Relaxed structures from a DFT study of these cases:
- Si on Ga's site with added H near the interface of Si3N4 on the polar faces of GaN
- Si on Ga's site near the interface of Si3N4 on the polar faces of GaN

They can include metastable forms and reference structures, such as a clean host or a free molecule. Learned potentials proposed many of the starting structures, and made any amorphous part.

A periodic cell (Ga74H22N146Si51, charge +2), relaxed in HSE06:
293
Lattice="11.4786 0 0 -0.4415 11.4701 0 -0.2932 -0.2245 23.9293" pbc="T T T"
H 7.239 10.297 0.03
N 10.158 1.232 0.45
N 0.028 6.63 0.542
N 9.182 4.406 0.689
N 6.991 1.966 0.83
N 3.838 2.714 0.845
N 0.761 3.567 0.84
N 6.128 4.981 0.77
N 2.163 8.858 0.847
N 10.535 9.636 0.8
N 4.303 11.088 0.782
N 1.683 0.433 0.873
N 3.053 5.775 0.9
N 8.302 7.356 0.937
N 5.262 8.077 0.913
N 7.414 10.401 1.017
Ga 8.737 2.501 1.257
Ga 9.226 10.972 1.322
Ga 0.4 1.682 1.365
Ga 5.688 3.174 1.418
Ga 10.949 4.875 1.419
Ga 4.751 6.261 1.427
Ga 1.778 7.03 1.372
Ga 10.131 7.84 1.355
Ga 0.838 10.182 1.399
Ga 6.528 0.269 1.456
Ga 3.375 0.901 1.459
Ga 2.579 4.081 1.475
Ga 7.843 5.56 1.463
Ga 3.914 9.338 1.502
Ga 6.996 8.614 1.569
N 0.349 1.743 3.349
N 8.794 2.506 3.284
N 10.962 4.831 3.346
N 10.101 7.844 3.324
N 9.213 10.937 3.308
N 6.529 0.193 3.415
N 3.472 0.947 3.415
N 5.649 3.261 3.384
N 2.564 3.999 3.423
N 7.871 5.547 3.389
N 4.812 6.315 3.404
N 1.686 7.089 3.365
N 3.905 9.363 3.426
N 0.81 10.121 3.378
N 6.998 8.611 3.477
Ga 1.677 0.451 3.982
Ga 10.085 1.236 3.993
Ga 7.008 1.995 3.956
Ga 3.897 2.732 4.032
Ga 0.795 3.509 4.001
Ga 9.206 4.267 3.987
Ga 6.099 5.028 4.028
Ga 3.018 5.805 3.982
Ga -0.056 6.598 4.016
Ga 8.345 7.331 4.017
Ga 2.117 8.859 4.027
Ga 10.524 9.646 3.974
Ga 7.451 10.425 4.011
Ga 5.226 8.083 4.064
Ga 4.339 11.156 4.059
N 7.002 1.985 5.942
N 10.521 9.645 5.943
N 1.68 0.454 5.969
N 10.085 1.219 5.968
N 3.896 2.739 5.993
N 0.799 3.51 5.971
N 9.208 4.275 5.954
N 6.112 5.031 5.981
N 3.013 5.804 5.964
N -0.071 6.578 5.973
N 8.334 7.339 5.968
N 5.224 8.093 6.009
N 2.123 8.869 5.988
N 7.447 10.408 5.976
N 4.336 11.156 6.011
Ga 6.553 0.206 6.594
Ga 3.438 0.96 6.616
Ga 0.371 1.726 6.615
Ga 8.757 2.488 6.584
Ga 5.669 3.24 6.589
Ga 2.57 4.02 6.594
Ga 10.972 4.79 6.592
Ga 7.878 5.553 6.571
Ga 4.776 6.296 6.597
Ga 1.702 7.081 6.596
Ga 10.095 7.873 6.576
Ga 7.001 8.62 6.581
Ga 3.89 9.368 6.609
Ga 0.8 10.148 6.611
Ga 9.209 10.907 6.606
N 7.876 5.574 8.532
N 10.099 7.896 8.535
N 7 8.615 8.549
N 6.541 0.191 8.568
N 3.433 0.956 8.587
N 0.377 1.723 8.604
N 8.755 2.49 8.551
N 5.661 3.236 8.557
N 2.569 4.014 8.572
N 10.982 4.802 8.57
N 4.776 6.285 8.56
N 1.696 7.082 8.566
N 3.888 9.35 8.56
N 0.799 10.138 8.603
N 9.21 10.896 8.586
Ga 9.194 4.29 9.124
Ga -0.081 6.613 9.131
Ga 8.347 7.358 9.119
Ga 5.229 8.077 9.132
Ga 10.08 1.215 9.192
Ga 6.987 1.974 9.181
Ga 3.892 2.737 9.195
Ga 0.818 3.508 9.215
Ga 6.119 5.017 9.152
Ga 3.005 5.796 9.186
Ga 2.13 8.863 9.207
Ga 7.434 10.398 9.183
Ga 4.314 11.136 9.169
Ga 1.69 0.433 9.272
Ga 10.53 9.65 9.252
N 10.06 1.202 11.147
N 9.193 4.33 11.057
N 6.147 5 11.119
N -0.179 6.742 11.114
N 8.487 7.421 11.094
N 5.266 8.033 11.08
N 4.271 11.084 11.113
N 6.986 1.962 11.16
N 3.889 2.74 11.179
N 0.804 3.541 11.232
N 2.976 5.801 11.164
N 2.15 8.832 11.176
N 7.417 10.392 11.163
N 1.678 0.394 11.266
N 10.499 9.569 11.355
Ga 6.463 0.161 11.715
Ga 8.77 2.542 11.698
Ga 10.934 4.872 11.653
Ga 7.888 5.612 11.722
Ga 4.796 6.253 11.706
Si 10.076 7.882 11.745
Ga 7.008 8.596 11.702
Ga 3.943 9.277 11.741
Ga 5.667 3.219 11.759
Ga 2.595 4.017 11.816
Ga 1.654 7.084 11.79
Ga 3.466 0.927 11.86
Ga 0.336 1.702 11.851
Ga 9.102 10.974 11.885
Ga 0.927 10.074 12.021
H 3.675 1.096 13.438
H 0.222 1.552 13.398
N 8.944 2.942 13.547
N 10.002 7.751 13.482
N 6.103 0.021 13.551
N 10.802 5.175 13.587
N 8.085 5.761 13.637
N 4.996 6.106 13.615
N 6.985 8.262 13.577
N 1.441 7.069 13.735
N 4.059 8.681 13.739
H 2.552 5.416 13.776
N 9.029 -0.016 13.939
N 5.547 3.14 13.879
N 2.9 4.442 13.854
H -0.028 4.496 14.014
N 1.528 9.764 13.959
H 6.527 3.386 14.072
Si 9.149 4.553 14.088
Si 8.39 7.403 14.132
H 4.261 9.616 14.122
Si -0.203 6.799 14.248
Si 5.495 7.621 14.2
Si 4.628 4.665 14.419
H 0.47 2.641 14.486
Si 2.395 8.328 14.493
H 9.322 10.967 14.504
Si 5.622 1.331 14.605
Si 6.96 11.18 14.62
Si 8.848 1.71 14.715
N 0.55 3.395 15.172
N 7.269 1.377 15.283
Si 0.896 10.582 15.258
Si 2.149 3.893 15.378
N 1.531 0.793 15.491
N 9.202 4.316 15.749
N 10.678 10.639 15.677
N 3.378 2.749 15.797
N 8.497 7.885 15.814
N 4.662 0.475 15.898
N 10.111 1.828 15.902
N 5.709 7.647 15.902
N 6.587 10.174 15.916
N -0.395 6.795 15.982
N 4.723 4.835 16.123
Si 10.602 3.45 16.193
N 2.817 8.026 16.167
Si -0.092 0.794 16.286
Si 3.026 1.179 16.263
H 9.035 5.099 16.368
N 1.952 5.269 16.42
Si 7.053 8.596 16.434
Si 9.808 7.592 16.895
Si 4.392 7.931 16.906
N 1.297 10.015 16.887
Si 5.28 10.869 16.927
Si 4.535 3.335 16.997
H 6.428 2.061 17.081
Si 3.451 5.404 17.239
Si 0.477 5.76 17.163
Si -0.354 10.195 17.306
N 4.246 9.579 17.508
N 11.071 4.221 17.612
Si 2.516 9.158 17.607
N 5.681 2.347 17.717
H 6.821 6.044 17.832
N 2.585 1.379 17.898
N 10.303 8.914 17.931
N -0.129 0.314 18
N 9.405 6.431 18.073
N 4.075 6.709 18.11
N 7.096 8.77 18.143
N 6.84 0.122 18.17
N 3.484 3.991 18.189
H 2.053 0.627 18.311
N 0.599 6.761 18.574
H 8.71 2.155 18.782
Si 7.934 5.99 18.794
Si 7.372 10.367 18.877
Si 2.677 2.72 18.953
N 9.669 2.212 19.105
Si 10.067 3.893 19.063
Si 5.89 1.276 19.165
N 8.365 4.43 19.343
N 2.114 8.845 19.329
Si 10.376 0.687 19.425
Si 10.568 6.519 19.375
N 8.984 10.679 19.485
Si 10.106 9.299 19.639
Si 6.511 8.127 19.719
Si 4.287 6.284 19.843
Si 1.602 7.267 19.938
N 4.981 -0.077 19.951
N 1.315 3.03 19.976
N 3.851 2.273 20.095
N 10.945 4.985 20.07
N 5.425 4.9 20.172
N 7.502 6.856 20.24
N 2.566 5.862 20.257
N 9.89 7.775 20.31
N 4.903 7.929 20.27
N 6.648 9.755 20.312
N 6.412 2.482 20.36
Si 7.116 4.052 20.445
N 2.144 0.324 20.49
Si 1.134 4.659 20.622
N -0.022 9.891 20.575
Si 1.723 10.066 20.573
Si 3.778 0.719 20.805
Si 4.906 3.357 20.762
Si 4.788 9.739 20.805
N 10.996 0.932 21.139
Si 1.135 1.597 21.062
H -0.381 10.7 21.097
N 0.693 7.359 21.538
Si 8.692 7.368 21.472
H 0.15 8.22 21.492
N 3.143 9.893 21.663
Si 7.266 10.091 21.917
N 8.374 0.277 22.15
N 7.362 4.306 22.178
N 0.776 4.828 22.325
N 8.199 8.738 22.318
N 4.516 3.627 22.414
N 9.547 6.023 22.357
N 5.533 10.147 22.398
H 7.569 0.821 22.476
N 4.075 0.936 22.476
Si 9.808 1.255 22.513
N 1.678 2.299 22.543
N 10.123 3.03 22.526
H 5.481 6.112 22.567
Si -0.168 6.232 22.646
Si 8.969 4.394 22.844
Si 5.783 4.717 22.949
Si 0.38 3.35 23.048
Si 4.056 10.826 22.961
Si 3.427 2.401 23.054
H 10.175 9.396 23.71
H 5.008 7.903 23.824
H 1.927 8.636 23.757
H 7.957 7.287 23.857

A periodic cell (Ga74H22N146Si51, charge +1, net moment 1 μB), relaxed in HSE06:
293
Lattice="11.4786 0 0 -0.4415 11.4701 0 -0.2932 -0.2245 23.9293" pbc="T T T"
H 7.272 10.282 0.02
N 10.168 1.225 0.443
N 0.035 6.623 0.537
N 9.19 4.398 0.681
N 7.003 1.956 0.82
N 3.847 2.706 0.838
N 0.769 3.56 0.833
N 6.139 4.972 0.764
N 2.177 8.847 0.835
N 10.547 9.627 0.792
N 4.312 11.079 0.771
N 1.695 0.423 0.863
N 3.067 5.764 0.887
N 8.315 7.347 0.931
N 5.276 8.067 0.902
N 7.429 10.392 1.009
Ga 8.748 2.491 1.251
Ga 9.241 10.964 1.318
Ga 6.54 0.258 1.445
Ga 3.387 0.892 1.45
Ga 0.411 1.673 1.355
Ga 5.699 3.163 1.408
Ga 10.957 4.865 1.411
Ga 4.763 6.251 1.42
Ga 1.79 7.018 1.358
Ga 10.143 7.83 1.351
Ga 0.851 10.171 1.392
Ga 2.59 4.072 1.467
Ga 7.853 5.551 1.457
Ga 3.929 9.328 1.49
Ga 7.01 8.605 1.561
N 0.363 1.726 3.338
N 8.809 2.49 3.275
N 10.976 4.813 3.335
N 1.705 7.072 3.348
N 10.118 7.829 3.317
N 9.232 10.923 3.302
N 6.547 0.178 3.404
N 3.489 0.932 3.404
N 5.665 3.247 3.373
N 2.579 3.984 3.412
N 7.886 5.532 3.38
N 4.829 6.302 3.393
N 3.925 9.348 3.413
N 0.828 10.105 3.368
N 7.016 8.6 3.467
Ga 1.695 0.438 3.974
Ga 10.102 1.22 3.993
Ga 7.023 1.98 3.952
Ga 3.913 2.717 4.025
Ga 0.811 3.491 3.995
Ga 9.222 4.251 3.981
Ga 6.115 5.013 4.021
Ga 3.036 5.789 3.975
Ga -0.036 6.579 4.003
Ga 8.36 7.316 4.009
Ga 2.139 8.841 4.013
Ga 10.542 9.631 3.971
Ga 7.47 10.412 4.01
Ga 5.246 8.069 4.058
Ga 4.357 11.142 4.053
N 7.019 1.967 5.932
N 9.226 4.254 5.942
N 3.038 5.782 5.949
N 10.545 9.622 5.939
N 1.702 0.439 5.955
N 10.103 1.197 5.965
N 3.915 2.721 5.98
N 0.819 3.482 5.958
N 6.131 5.012 5.969
N -0.043 6.546 5.952
N 8.352 7.32 5.955
N 5.253 8.076 6
N 2.155 8.843 5.966
N 7.472 10.395 5.972
N 4.358 11.14 6.001
Ga 6.574 0.191 6.597
Ga 3.459 0.943 6.615
Ga 0.389 1.703 6.622
Ga 8.772 2.468 6.584
Ga 5.685 3.223 6.587
Ga 2.589 3.999 6.59
Ga 10.993 4.758 6.586
Ga 7.897 5.533 6.565
Ga 4.799 6.279 6.592
Ga 1.728 7.057 6.586
Ga 10.122 7.836 6.554
Ga 7.028 8.607 6.584
Ga 3.918 9.35 6.603
Ga 0.839 10.126 6.588
Ga 9.234 10.886 6.617
N 8.765 2.469 8.543
N 5.674 3.222 8.546
N 7.897 5.553 8.52
N 4.803 6.27 8.546
N 1.726 7.052 8.545
N 10.136 7.831 8.496
N 7.04 8.611 8.55
N 3.928 9.331 8.548
N 6.564 0.177 8.566
N 3.453 0.938 8.579
N 0.39 1.689 8.606
N 2.585 3.99 8.554
N 11.005 4.752 8.554
N 0.862 10.108 8.559
N 9.254 10.86 8.604
Ga 9.214 4.269 9.125
Ga -0.04 6.552 9.119
Ga 8.379 7.336 9.105
Ga 5.268 8.059 9.131
Ga 10.086 1.196 9.216
Ga 6.996 1.964 9.188
Ga 3.904 2.724 9.207
Ga 0.848 3.471 9.236
Ga 6.139 5 9.151
Ga 3.032 5.765 9.187
Ga 2.176 8.824 9.202
Ga 10.602 9.58 9.174
Ga 7.464 10.398 9.214
Ga 4.333 11.12 9.172
Ga 1.71 0.401 9.265
N 9.197 4.349 11.056
N 6.165 4.99 11.109
N 3.016 5.768 11.137
N -0.113 6.597 11.096
N 8.532 7.412 11.073
N 5.33 8.018 11.07
N 4.25 11.075 11.117
N 10.018 1.291 11.153
N 6.971 1.97 11.16
N 3.887 2.731 11.166
N 0.838 3.484 11.239
N 2.248 8.761 11.159
N 10.832 9.262 11.158
N 7.373 10.439 11.185
N 1.675 0.35 11.255
Ga 6.407 0.187 11.739
Ga 8.73 2.604 11.715
Ga 10.967 4.784 11.671
Ga 7.889 5.62 11.724
Ga 4.812 6.243 11.703
Si 10.16 7.724 11.701
Ga 7.06 8.617 11.706
Ga 4.006 9.246 11.737
H 10.209 9.944 11.655
Ga 5.648 3.221 11.775
Ga 1.711 7.018 11.809
Ga 3.452 0.941 11.858
Ga 0.329 1.66 11.86
Ga 2.608 4.021 11.926
Ga 1.072 10.015 12.011
Ga 8.895 11.228 12.121
H 3.656 1.111 13.444
H 0.209 1.51 13.406
N 10.023 7.742 13.439
N 6.067 0.099 13.583
N 8.889 2.975 13.576
N 10.806 5.169 13.594
N 8.094 5.789 13.635
N 5.013 6.102 13.598
N 6.993 8.271 13.571
N 1.419 7.123 13.719
N 4.079 8.68 13.735
N 2.934 4.287 13.799
N 5.539 3.159 13.858
H -0.025 4.498 14.042
N 1.57 9.795 13.956
N 8.928 0.12 14.078
H 6.512 3.395 14.081
Si 9.148 4.582 14.098
Si 8.408 7.43 14.111
H 4.277 9.614 14.123
Si -0.186 6.802 14.236
Si 5.506 7.605 14.189
Si 4.534 4.66 14.359
H 0.452 2.639 14.483
Si 2.405 8.328 14.48
Si 5.529 1.401 14.626
H 9.249 11.066 14.559
Si 6.878 11.281 14.701
Si 8.761 1.807 14.812
N 0.552 3.391 15.167
Si 0.887 10.599 15.24
Si 2.174 3.91 15.273
N 7.168 1.467 15.368
N 1.506 0.805 15.506
N 10.662 10.649 15.665
N 3.369 2.734 15.838
N 9.206 4.331 15.759
N 8.507 7.922 15.795
N 4.617 0.462 15.928
N 10.082 1.859 15.946
N 5.714 7.655 15.897
N 6.547 10.196 15.931
N -0.4 6.803 15.973
N 4.684 4.834 16.087
Si 10.621 3.469 16.192
N 2.82 8.035 16.158
Si -0.117 0.807 16.28
Si 2.996 1.18 16.296
H 9.034 5.103 16.389
N 1.938 5.265 16.387
Si 7.049 8.616 16.416
Si 9.807 7.602 16.88
Si 4.391 7.927 16.899
N 1.285 10.015 16.871
Si 5.24 10.872 16.945
Si 4.518 3.346 16.993
H 6.389 2.06 17.071
Si 0.486 5.764 17.144
Si 3.429 5.402 17.201
Si -0.363 10.201 17.289
N 4.237 9.568 17.529
N 11.073 4.236 17.617
Si 2.505 9.155 17.592
N 5.663 2.358 17.73
H 6.809 6.048 17.828
N 2.55 1.376 17.929
N 10.3 8.919 17.925
N -0.145 0.313 17.995
N 9.394 6.441 18.059
N 4.061 6.701 18.094
N 7.1 8.776 18.132
N 6.832 0.125 18.175
N 3.474 4.011 18.197
H 1.996 0.642 18.342
N 0.597 6.764 18.564
H 8.734 2.157 18.717
Si 7.928 5.995 18.784
Si 2.663 2.739 18.949
Si 7.367 10.37 18.87
N 9.664 2.217 19.118
Si 10.067 3.898 19.059
Si 5.891 1.285 19.158
N 8.36 4.434 19.334
N 2.102 8.849 19.322
Si 10.369 0.688 19.42
Si 10.563 6.524 19.356
N 8.977 10.68 19.487
Si 10.104 9.303 19.63
Si 6.505 8.128 19.702
Si 4.276 6.28 19.818
N 4.973 -0.067 19.946
Si 1.596 7.271 19.929
N 1.296 3.037 19.976
N 3.821 2.292 20.112
N 10.935 4.997 20.07
N 5.423 4.905 20.171
N 7.498 6.861 20.232
N 2.558 5.867 20.258
N 9.889 7.777 20.3
N 4.898 7.928 20.253
N 6.641 9.754 20.302
N 6.402 2.485 20.362
Si 7.111 4.054 20.435
N 2.138 0.322 20.5
Si 1.126 4.666 20.614
N -0.028 9.892 20.575
Si 1.718 10.066 20.568
Si 3.771 0.731 20.797
Si 4.898 3.365 20.757
Si 4.782 9.739 20.791
N 10.993 0.932 21.136
Si 1.132 1.601 21.057
H -0.386 10.702 21.095
N 0.689 7.363 21.537
Si 8.69 7.371 21.46
H 0.143 8.222 21.489
N 3.14 9.885 21.658
Si 7.262 10.09 21.905
N 8.372 0.276 22.147
N 7.366 4.305 22.171
N 0.773 4.83 22.32
N 8.198 8.74 22.31
N 4.52 3.628 22.414
N 9.544 6.026 22.355
N 5.532 10.144 22.387
H 7.569 0.819 22.479
N 4.076 0.933 22.471
Si 9.809 1.252 22.504
N 1.68 2.3 22.539
N 10.126 3.029 22.521
H 5.488 6.111 22.568
Si -0.17 6.233 22.638
Si 8.973 4.393 22.835
Si 5.789 4.715 22.943
Si 4.056 10.822 22.949
Si 3.432 2.4 23.046
Si 0.383 3.35 23.041
H 1.939 8.628 23.745
H 10.186 9.387 23.703
H 5.024 7.892 23.813
H 7.972 7.274 23.851

A periodic cell (Ga74H22N146Si51), relaxed in HSE06:
293
Lattice="11.4786 0 0 -0.4415 11.4701 0 -0.2932 -0.2245 23.9293" pbc="T T T"
H 7.255 10.286 0.013
N 10.165 1.222 0.439
N 0.032 6.619 0.529
N 9.185 4.394 0.676
N 6.998 1.953 0.811
N 3.844 2.703 0.832
N 0.767 3.557 0.827
N 6.135 4.969 0.758
N 2.174 8.846 0.828
N 10.543 9.624 0.783
N 4.309 11.075 0.768
N 1.692 0.421 0.853
N 3.063 5.763 0.878
N 8.309 7.345 0.922
N 5.269 8.065 0.895
N 7.423 10.39 1.001
Ga 8.743 2.488 1.248
Ga 10.138 7.828 1.343
Ga 9.236 10.961 1.311
Ga 6.535 0.257 1.443
Ga 3.383 0.889 1.447
Ga 0.409 1.67 1.351
Ga 5.696 3.161 1.405
Ga 10.953 4.863 1.405
Ga 4.759 6.249 1.416
Ga 1.786 7.017 1.354
Ga 0.847 10.17 1.385
Ga 2.587 4.071 1.462
Ga 7.849 5.548 1.451
Ga 3.924 9.326 1.49
Ga 7.003 8.603 1.554
N 0.362 1.729 3.33
N 8.803 2.491 3.267
N 10.972 4.815 3.326
N 1.7 7.076 3.341
N 10.111 7.829 3.306
N 9.225 10.924 3.29
N 6.541 0.18 3.397
N 3.486 0.932 3.399
N 5.661 3.247 3.367
N 2.577 3.987 3.405
N 7.88 5.532 3.372
N 4.824 6.304 3.388
N 3.919 9.35 3.41
N 0.824 10.107 3.357
N 7.008 8.6 3.458
Ga 1.692 0.438 3.975
Ga 10.099 1.223 3.984
Ga 7.019 1.979 3.955
Ga 3.909 2.718 4.024
Ga 0.808 3.495 3.991
Ga 9.217 4.253 3.977
Ga 6.109 5.014 4.021
Ga 3.03 5.794 3.977
Ga -0.041 6.582 3.999
Ga 8.351 7.318 4.005
Ga 2.131 8.845 4.015
Ga 10.537 9.633 3.963
Ga 7.463 10.412 4.004
Ga 5.238 8.071 4.061
Ga 4.354 11.143 4.057
N 1.7 0.441 5.948
N 10.103 1.205 5.946
N 7.016 1.966 5.93
N 0.817 3.495 5.948
N 9.221 4.258 5.933
N 3.03 5.794 5.946
N -0.05 6.556 5.942
N 8.338 7.321 5.945
N 10.537 9.626 5.92
N 3.912 2.725 5.975
N 6.123 5.014 5.965
N 5.241 8.083 5.999
N 2.143 8.854 5.964
N 7.464 10.394 5.957
N 4.357 11.142 6.002
Ga 10.108 7.844 6.549
Ga 6.575 0.187 6.608
Ga 3.457 0.946 6.619
Ga 0.39 1.713 6.612
Ga 8.773 2.47 6.583
Ga 5.683 3.222 6.592
Ga 2.588 4.008 6.589
Ga 10.987 4.771 6.584
Ga 7.891 5.534 6.566
Ga 4.793 6.285 6.598
Ga 1.717 7.07 6.594
Ga 7.018 8.611 6.589
Ga 3.903 9.355 6.617
Ga 0.821 10.133 6.599
Ga 9.227 10.893 6.6
N 8.773 2.469 8.535
N 5.68 3.216 8.545
N 2.594 4.008 8.546
N 10.997 4.776 8.543
N 7.889 5.546 8.514
N 4.797 6.278 8.548
N 1.71 7.076 8.55
N 10.107 7.841 8.476
N 7.024 8.613 8.548
N 6.576 0.167 8.573
N 3.46 0.943 8.575
N 0.404 1.714 8.579
N 3.901 9.34 8.558
N 0.824 10.125 8.562
N 9.242 10.881 8.555
Ga 9.213 4.266 9.128
Ga -0.064 6.584 9.122
Ga 8.359 7.332 9.107
Ga 5.248 8.072 9.144
Ga 10.109 1.197 9.195
Ga 7.008 1.957 9.195
Ga 3.905 2.731 9.211
Ga 0.849 3.501 9.218
Ga 6.131 4.999 9.154
Ga 3.019 5.789 9.193
Ga 2.135 8.858 9.236
Ga 10.554 9.593 9.2
Ga 7.491 10.392 9.233
Ga 4.342 11.125 9.185
Ga 1.71 0.416 9.267
N 10.103 1.215 11.125
N 9.204 4.303 11.056
N 6.153 4.985 11.107
N 2.994 5.815 11.14
N -0.16 6.678 11.09
N 8.48 7.372 11.067
N 5.285 8.044 11.08
N 10.533 9.421 11.148
N 4.319 11.079 11.12
N 1.71 0.4 11.236
N 7.007 1.949 11.161
N 3.898 2.746 11.166
N 0.844 3.557 11.196
N 2.131 8.854 11.194
N 7.535 10.401 11.214
Ga 10.956 4.838 11.649
Ga 6.531 0.138 11.746
Ga 8.797 2.508 11.714
Ga 7.889 5.585 11.716
Ga 4.802 6.252 11.702
Si 10.09 7.829 11.674
Ga 7.041 8.608 11.702
Ga 3.931 9.275 11.747
Ga 3.49 0.932 11.847
Ga 0.381 1.72 11.83
Ga 5.672 3.201 11.772
Ga 1.669 7.08 11.804
Ga 2.608 4.051 11.913
Ga 9.354 10.948 11.971
Ga 0.813 10.116 12.067
H 10.754 10.966 12.977
H 3.715 1.104 13.436
H 0.316 1.719 13.372
N 9.994 7.753 13.43
N 6.084 0.032 13.569
N 8.927 2.933 13.566
N 10.798 5.172 13.578
N 8.09 5.757 13.628
N 5.009 6.082 13.596
N 6.978 8.246 13.571
N 1.403 7.116 13.722
N 4.061 8.66 13.74
N 2.933 4.272 13.794
N 5.551 3.132 13.856
H -0.02 4.511 14.017
N 1.569 9.783 13.985
N 8.953 0.043 14.052
H 6.519 3.373 14.092
Si 9.15 4.548 14.082
Si 8.393 7.402 14.103
H 4.266 9.594 14.124
Si -0.209 6.809 14.218
Si 5.491 7.588 14.185
Si 4.536 4.634 14.351
H 0.441 2.668 14.46
Si 2.387 8.324 14.485
H 9.265 11.003 14.55
Si 5.557 1.349 14.592
Si 6.914 11.225 14.671
Si 8.795 1.723 14.764
N 0.544 3.399 15.17
N 7.191 1.421 15.332
Si 2.167 3.902 15.268
Si 0.875 10.586 15.251
N 1.496 0.795 15.507
N 9.204 4.324 15.747
N 10.66 10.628 15.703
N 3.355 2.726 15.839
N 8.496 7.894 15.795
N 4.623 0.449 15.911
N 10.082 1.84 15.942
N 5.703 7.633 15.896
N 6.549 10.17 15.929
N -0.407 6.798 15.966
N 4.686 4.817 16.082
Si 10.61 3.455 16.181
N 2.81 8.023 16.169
Si -0.12 0.792 16.286
Si 2.994 1.166 16.28
H 9.045 5.113 16.356
N 1.94 5.255 16.392
Si 7.041 8.593 16.412
Si 9.803 7.596 16.875
Si 4.383 7.914 16.896
N 1.294 10.024 16.898
Si 5.244 10.856 16.923
Si 4.516 3.326 16.98
H 6.385 2.035 17.05
Si 0.481 5.755 17.131
Si 3.433 5.386 17.198
Si -0.352 10.195 17.314
N 4.242 9.556 17.53
N 11.061 4.225 17.61
Si 2.509 9.148 17.593
N 5.667 2.34 17.716
H 6.804 6.041 17.827
N 2.567 1.355 17.925
N 10.304 8.907 17.935
N -0.141 0.31 18.014
N 9.391 6.437 18.059
N 4.065 6.685 18.094
N 7.099 8.757 18.131
N 6.835 0.109 18.168
N 3.482 3.996 18.197
H 2.011 0.621 18.334
N 0.595 6.75 18.561
H 8.74 2.143 18.687
Si 7.927 5.987 18.778
Si 2.663 2.723 18.938
Si 7.366 10.354 18.863
Si 10.062 3.889 19.049
Si 5.898 1.27 19.143
N 9.653 2.207 19.125
N 8.355 4.426 19.328
N 2.106 8.835 19.327
Si 10.364 0.68 19.422
Si 10.561 6.513 19.35
N 8.973 10.668 19.492
Si 10.102 9.29 19.633
Si 6.502 8.115 19.699
Si 4.273 6.268 19.813
N 4.974 -0.074 19.945
Si 1.595 7.257 19.922
N 1.291 3.024 19.965
N 3.808 2.286 20.119
N 10.929 4.985 20.066
N 5.421 4.895 20.171
N 7.495 6.849 20.231
N 2.556 5.853 20.255
N 9.889 7.764 20.304
N 4.895 7.916 20.255
N 6.637 9.742 20.299
N 6.396 2.475 20.352
Si 7.107 4.043 20.426
N 2.137 0.309 20.501
Si 1.121 4.653 20.604
N -0.03 9.879 20.581
Si 1.717 10.052 20.568
Si 3.77 0.722 20.793
Si 4.894 3.354 20.751
Si 4.782 9.73 20.787
Si 1.131 1.591 21.05
N 10.991 0.923 21.138
H -0.385 10.692 21.097
N 0.689 7.352 21.535
Si 8.687 7.359 21.456
H 0.145 8.212 21.487
N 3.141 9.876 21.658
Si 7.261 10.08 21.899
N 8.371 0.265 22.147
N 7.363 4.293 22.165
N 0.77 4.82 22.312
N 8.195 8.728 22.308
N 4.52 3.619 22.41
N 9.541 6.016 22.353
N 5.532 10.136 22.385
H 7.57 0.805 22.488
N 4.074 0.925 22.468
Si 9.808 1.245 22.501
N 1.678 2.292 22.533
N 10.123 3.021 22.518
H 5.487 6.104 22.562
Si -0.172 6.224 22.631
Si 8.969 4.384 22.829
Si 5.787 4.707 22.936
Si 4.056 10.815 22.945
Si 3.43 2.392 23.039
Si 0.381 3.342 23.034
H 1.939 8.626 23.738
H 10.182 9.385 23.693
H 7.965 7.275 23.842
H 5.014 7.891 23.807
